Simulation summary

HSE06 run on Br4 Ca1 K2, slab cut parallel to the (100) plane, thickness ≈ 12 Å, indices referred to the ordered cell finished: calculated lowest direct bandgap = 5.332 eV
HSE06 run on Mn3Pt (space group Pm-3m), (111) surface, 4.1 Å film (remark: doubtful: the result may have an error that comes from the set-up or the analysis) finished: maximum spin magnetic moment on a single atom = 3.706 μ_B
r2SCAN+rVV10 run on γ-MnO2 (space group C2/m), (001) surface, 6.0 Å film (remark: not the ground state) finished: net magnetic moment μ = 1.0 μB/atom
r2SCAN run on Au2 Cu2 Pd1 Zn2 (space group C2/m), (001)-oriented surface, 12.5-Å-thick slab finished: γ_surf = 1.4 J/m^2
PBEsol+DMFT run on Fe1 Mg1 P2 Ru1 (space group I-4m2), platinum-on-ruthenium substitution (PtRu), 1/5 substitution finished: largest screened d-shell local moment in the paramagnetic phase = 0.217 μ_B, maximum instantaneous local moment of a d shell = 1.673 μ_B
PET-OMat-S+D3(BJ) (machine-learned potential) run on S2 Sb2 Te1 (space group R-3m) finished: Voigt–Reuss–Hill shear modulus = 18.25 GPa, Hill Young's modulus EH = 47.77 GPa, second-order elastic constant C11 = 62.00 GPa, second-order elastic constant C12 = 30.45 GPa, second-order elastic constant C13 = 33.19 GPa, second-order elastic constant C33 = 56.89 GPa
HSE06 run on Co2 Cu2 In3 Sb3 (space group P3m1), (11-20)-oriented surface, 6.2-Å-thick slab (remark: doubtful: it includes the strain energy of another functional's geometry) finished: γ_surf = 0.7 J/m^2
PBEsol run on Al1 Ga5 In2 P8 (space group P3m1), neutral gallium monovacancy (VGa) (site 4 of 5), supercell of 48 atoms (remark: doubtful) finished: calculated widest band gap in the vicinity of the Fermi level = 0.478 eV
PBEsol run on RbCoO6I (space group P312) finished: density of electronic states g(E) within roughly 0.4 eV on either side of the Fermi level = 0.413 states/eV per atom, spin polarization near EF = -73.62 %, maximum spin magnetic moment on a single atom = 0.686 μ_B
HISS run on Cl2 F2 Pd1 Rb2 (space group Cmmm), neutral chlorine interstitial (Cl_i), supercell of 28 atoms (remark: doubtful) finished: calculated widest band gap in the vicinity of the Fermi level = 1.842 eV
r2SCAN-L run on Ge1 Hf2 Si3 Ta6 (space group C2) (remark: doubtful: it includes the strain energy of another functional's geometry) finished: excess enthalpy over a mechanical mixture of Fmm2 HfTa3Si2 and Fmm2 HfTa3Ge2 = 0.890 meV atom⁻¹
PBEsol run on La2NiGeO6 (space group C2/m), neutral Ni-on-La antisite, 30-atom cell, from the pure elements (remark: not the ground state) finished: ΔEf = 8.2 eV
PBEsol run on TbB2 (space group P6/mmm) finished: net magnetic moment μ = 2.1 μB/atom
WC run on Al1 Au2 Ba1 Ga1 (space group I-4m2) finished: density of electronic states g(E) within roughly 0.4 eV on either side of the Fermi level = 0.509 states/eV per atom
PBEsol run on ilmenite-type ZnGeO3 (space group R-3), Rh substituting for Ge, 1 in 8 finished: net magnetic moment of the simulation cell (spin only) = 1 μ_B, maximum spin magnetic moment on a single atom = 0.479 μ_B
HISS run on Cu5 Ni2 Pt1 (space group I4/mmm), (100)-oriented surface, 3.6-Å-thick slab (remark: doubtful) finished: work function = 4.6 eV